r2SCAN+rVV10 with HSE06 band edges run on cubic CeO2 (111) deposited on cubic BAs (111)B finished: valence band offset ΔE_v (positive if lower in BAs) = -2.87 eV, conduction band offset ΔE_c (positive if lower in BAs) = -1.14 eV